Simulation summary

trigonal ZrHfS₂Te₂ [P-3m1], +1.5% biaxial (0001) strain at constant perpendicular cell length / r2SCAN+rVV10 / average nearest-neighbour interatomic distance 2.736 Å / minimum distance from Hf to its nearest neighbors 2.862 Å / longest Hf–neighbour distance in the first coordination sphere 2.862 Å
monoclinic HfSi₄C₅ [Cm], using the GeSi₄C₅ cell parameters / PBEsol / average nearest-neighbour interatomic distance 1.782 Å / average distance from the Hf site to its 4 nearest neighbors 2.309 Å
rhombohedral BiGaMg₂O₆ [R3], -4.5% biaxial (10-10) strain at constant perpendicular cell length / r2SCAN / average nearest-neighbour interatomic distance 1.935 Å / minimum distance from Mg to its nearest neighbors 1.937 Å / longest Mg–neighbour distance in the first coordination sphere 2.110 Å
BaSr2Pb3S6 [C2/m], on the lattice of BaCa2Pb3S6 / r2SCAN / average nearest-neighbour interatomic distance 2.931 Å / average distance from the Sr site to its 6 nearest neighbors 2.964 Å
RbLaS2 [R3m], on the lattice of CsLaS2 / r2SCAN / average nearest-neighbour interatomic distance 3.076 Å / average distance from the Rb site to its 6 nearest neighbors 3.540 Å
monoclinic WMoTi₄C₄ [Pm], +1.5% biaxial (001) strain at constant perpendicular cell length / r2SCAN / average nearest-neighbour interatomic distance 2.125 Å / minimum distance from Ti to its nearest neighbors 2.107 Å / longest Ti–neighbour distance in the first coordination sphere 2.211 Å
orthorhombic K₆Fr₂Te₃Se [Fmm2], using the Fr₂Rb₆Te₃Se cell parameters / r2SCAN / average nearest-neighbour interatomic distance 3.509 Å / average distance from the K site to its 10 nearest neighbors 4.066 Å
Ba2PdLi [R3m], on the lattice of Ba2NiLi / r2SCAN / average nearest-neighbour interatomic distance 3.008 Å / average distance from the Pd site to its 3 nearest neighbors 2.619 Å
δ-tungsten mononitride [P-6m2], [1-100], [11-20] shear strain component = +5.4% / r2SCAN / average nearest-neighbour interatomic distance 2.173 Å / minimum distance from W to its nearest neighbors 2.173 Å / longest W–neighbour distance in the first coordination sphere 2.211 Å
Nowotny–Juza lithium zinc nitride, +1% axial strain along [111] at fixed cross-section / PBEsol / average nearest-neighbour interatomic distance 2.106 Å / minimum distance from Zn to its nearest neighbors 2.107 Å / longest Zn–neighbour distance in the first coordination sphere 2.124 Å
Zn3Pb3Se5Te [P3m1], on the lattice of Zn3Hg3Se5Te / r2SCAN / average nearest-neighbour interatomic distance 2.552 Å / average distance from the Pb site to its 4 nearest neighbors 2.838 Å
D022 Pd₃V [I4/mmm], [100], [001] shear strain component = +3% / r2SCAN / average nearest-neighbour interatomic distance 2.696 Å / minimum distance from Pd to its nearest neighbors 2.693 Å / longest Pd–neighbour distance in the first coordination sphere 2.785 Å